Calculated properties

At the r²SCAN level, Mn2Pd4InAs (R-3m, no. 166) shows a density of states within about 0.2 eV of the Fermi level of 0.362 states/eV per atom, a spin polarisation near the Fermi level of -17.07 % and a largest spin moment on one atom of 4.295 μB.